{"compound": "tetragonal CsSb4F13", "space_group": "I-4", "method": "r²SCAN", "energy of formation [eV per atom]": -2.6}
{"compound": "orthorhombic YNiRh2Si2", "space_group": "Imma", "method": "r²SCAN+rVV10", "energy of formation [eV per atom]": -1.0}